First-principles data

Task: estimate the r²SCAN result for a cadmium-for-gallium substitution (CdGa) in alpha-gallium nitride (q = -1) (remark: such values missed their lab check).
Answer: initial-state N 1s binding-energy shift from the perfect crystal (mean over 3 atoms 2.2 Å from the defect's centre, the lower in value of 2 sorts there) -0.99 eV and initial-state N 1s binding-energy shift from the perfect crystal (one atom 2.2 Å from the defect's centre, the higher in value of 2 sorts there) -0.93 eV

Q: What does DD-RSH-CAM give for interstitial Si in luzonite Ga3AlAs4 (P-43m) (an ordered alloy)?
A: The distance from the Si atom to its nearest neighbour, Ga (charge +2) is 2.64 Å, the distance from the Si atom to its nearest neighbour, Ga (charge 0) is 2.28 Å and the distance from the Si atom to its nearest neighbour, Ga (charge -2) is 2.32 Å.

Q: What does HSE06 (relaxed in HSE06) give for substitutional Cl on the O site in amorphous In-Zn-O (In:Zn = 1:2) (remark: a learned potential made the glass; not checked against measurements; the sites that gave a value needn't be typical)?
A: The standard deviation over sites of the reaction energy of filling the O vacancy (from ½Cl2, charge 0 when empty and +1 when filled, Fermi level at the conduction band minimum) is 0.41 eV and the standard deviation over sites of the reaction energy of filling the O vacancy (from ½Cl2, charge +2 when empty and +1 when filled, Fermi level at the conduction band minimum) is 0.95 eV.

Task: estimate the PBEsol on HSE06 geometries result for the silver-nitrogen pair (AgZn–NO) in wurtzite zinc oxide (P63mc) (charge +1, spin 1/2, about Cs symmetry, nucleus: O with 4 Zn at 1.93 to 2.03 Å, 4.8 Å from the atom with the most spin) (remark: this charge is never the stable one; the ground state is unsure).
Answer: isotropic ¹⁷O hyperfine coupling a 2.83 MHz, axial ¹⁷O hyperfine coupling b (A∥ = a + 2b) 1.57 MHz, quadrupole coupling eQVzz/h of ¹⁷O -1.54 MHz and net spin on the atom (in its Voronoi cell) -0.010 electrons

Task: estimate the GGA-PBEsol result for polar orthorhombic (Pca21) Hf0.5Zr0.5O2 with La on 12.5% of the cation sites and W on 6.25% of the cation sites (zero stress, one Hf13Zr13La4W2O64 SQS supercell, coherent switching, oxygen moving across the cation planes, Pbcm pathway) (remark: not checked against measurements).
Answer: switching barrier 151.0 meV per formula unit, energy of the reversed state relative to the start, with the dopants left in place -0.8 meV per formula unit and spontaneous polarization (half the charge switched along c) 74.4 μC/cm²

Task: estimate the HSE06 on r2SCAN geometries result for a single interstitial Rh atom in a-La2O3 (q = +2, EF = Eg/2 above the VBM, average of the lowest-energy sites of all cells) (remark: not checked against measurements; a learned potential made the glass; the glass settled further in some cells).
Answer: solution energy (against a free Rh atom) -3.40 eV

Q: What does optB88-vdW//rev-vdW-DF2 give for the reaction Ru(Me-amd)2(CO)2* → Ru(Me-amd)2(CO)* + CO* on Ru(10-15) precovered with 1.8 Me-amd per nm² (1.69 nm² cell, Me-amd: N,N'-dimethylacetamidinate) (remark: the same calculation in rev-vdW-DF2 missed its lab check on clean surfaces' barriers; any barrier to entering the layer is left out)?
A: The energy of the transition state relative to the gas-phase reactant is -3.50 eV.

Task: estimate the r²SCAN result for the magnesium-phosphorus pair (MgSi–PC) in 4H-silicon carbide (4H polytype, charge -1, C3v symmetry, local vibrational mode: the 2nd highest of 5, mostly of atoms other than the defect's Mg) (remark: may lie within the host's longitudinal optical band).
Answer: share of the mode's kinetic energy (on a C 2.04 Å from the defect's Mg, the highest in share of 3 such) 0.21, share of the mode's kinetic energy (on a C 2.04 Å from the defect's Mg, the 2nd highest in share of 3 such) 0.19 and share of the mode's kinetic energy (on a C 2.04 Å from the defect's Mg, the 3rd highest in share of 3 such) 0.18

Q: What does r²SCAN give for zinc-blende-type Zn0.67Mg0.33O alloyed with Ge, with cation-site fractions of 4.17% Ge and 4.17% compensating vacancies (fully relaxed, single Zn28Mg16Ge2O48 SQS) (remark: not checked against measurements)?
A: The energy relative to the wurtzite phase is 43.3 meV per formula unit.

Q: What does r²SCAN give for an O atom (bonded to 3 In and 1 Zn; 3.64 Å from the defect) at an O vacancy (charge +2; the missing O was bonded to 1 In, 1 Ga and 1 Zn; nearest metals Ga at 2.1 Å, Zn at 2.1 Å, In at 2.2 Å, Ga at 3.1 Å and Ga at 3.3 Å) in amorphous mixed oxide of indium, gallium and zinc in the atomic proportions 3:2:1 (remark: such values missed their lab check; a learned potential made the glass)?
A: The quadrupole coupling C_Q of ¹⁷O is 2.49 MHz and the field-gradient asymmetry η is 0.72.

Task: estimate the PBEsol (partly with r2SCAN force constants) + T-matrix and Boltzmann transport result for a vacancy on O's site in ZnInGaO4 (R3m) (ordered model, (1 Ga + 3 In)-coordinated O site, neutral, 1e20 defects/cm³) (remark: the same calculation in r2SCAN missed its lab check; the real, disordered material conducts heat much less well; a lower structure may have been missed; this charge state may not be the stable one).
Answer: mean phonon-defect scattering rate (0.5 THz) 0.13 ns⁻¹, mean phonon-defect scattering rate (1 THz) 2.4 ns⁻¹ and mean phonon-defect scattering rate (1.5 THz) 17 ns⁻¹

Q: What does DD-r2SCAN give for Al on Hf's site next to Ba on Hf's site in monoclinic HfO2 (P21/c) (in its lowest form at each charge) (remark: not checked against measurements)?
A: The lowest principal value of the elastic dipole (positive if it expands the crystal) (charge -3, Fermi level at the valence band top) is 8.7 eV, the middle principal value of the elastic dipole (positive if it expands the crystal) (charge -3, Fermi level at the valence band top) is 17.6 eV and the highest principal value of the elastic dipole (positive if it expands the crystal) (charge -3, Fermi level at the valence band top) is 39.7 eV.

Task: estimate the LAK on r2SCAN geometries result for an O atom (bonded to 2 In and 2 Ga; 3.03 Å from the defect) at interstitial H (charge +1; as a hydroxyl; nearest metals Ga at 2.4 Å, Ga at 2.7 Å, Ga at 2.7 Å, Ga at 3.4 Å and In at 3.5 Å) in amorphous In-Ga-Zn oxide (In:Ga:Zn = 2:3:1) (remark: such values missed their lab check; a learned potential made the glass).
Answer: quadrupole coupling C_Q of ¹⁷O -3.63 MHz

Task: estimate the r²SCAN result for the gallium-zirconium pair (GaAl–ZrAl) in sapphire (alumina) (charge -1, atom: Zr with 6 O at 2.05 to 2.18 Å and 1 Ga at 2.52 Å, part of the defect).
Answer: Bader charge of Zr (ground state) 2.31 e

Q: What does HSE06+D3(BJ)//r2SCAN+rVV10 give for a 4-atom Al cluster on monolayer 1T-HfS2 (lowest form found, unreacted with the surface) (remark: the same calculation in r2SCAN+rVV10 missed its lab check; the program warned about an electronic state)?
A: The binding energy per atom against isolated adatoms (positive if bound) is 0.08 eV.

Q: What does GGA-PBEsol give for the band of the O-H stretch of OH bonded to Hf (one mode per cell) at the reacting site after the step O-HfI3* + H2O → O-HfI2(OH)* + HI (earlier: HfI4 binds at O-H and loses I as HI) on alpha-cristobalite SiO2 (101) surface carrying 4.9 × 10¹⁴ single silanols/cm² (cell area 1.6 nm²) (remark: not checked against measurements; the product may have lower forms; rough, from few k-points)?
A: The infrared intensity (per cell, summed over both in-plane directions) is 71 km/mol.